Formula	Space group	Method	Remark	Formation energy [eV per atom]
CaLaAuGa	F-43m	HSE06	doubtful: it includes the strain energy of another functional's geometry	-0.66
Na2ZnSnSSe3	Cm	MS0	-	-0.79